{"compound": "ZrCp(NMe2)3 adsorbed on fluorinated β-Ga2O3(010), with 2.9 terminal F and 8.7 bridging F per nm²", "system": "coverage 0.73 per nm², intact", "method": "ωB97M-V//r²SCAN+rVV10", "remark": "not checked against measurements; the surface is metastable, as it has a lower form; a bond of the surface opens", "Ead (negative values indicate attraction to the surface) [eV]": -3.58}
{"compound": "indium solute at the Σ7 CSL symmetric tilt boundary (321)[-111] in fcc copper", "system": "areal solute density 1/0.96 nm⁻²", "method": "r2SCAN meta-GGA", "remark": "not checked against measurements", "surface binding energy of the solute relative to a substitutional site in bulk Cu, negative for binding, at the most stable site on either fracture surface [eV]": -1.33}